Computed values

Cu2 Hg1 Se4 Si1 (I-42m, No. 121) was studied in HSE06 + spin-orbit coupling, where its undoped Seebeck coefficient with scattering by density of states (600 K) equals -739 μV/K and its undoped Seebeck coefficient with scattering by density of states (900 K) equals -482 μV/K.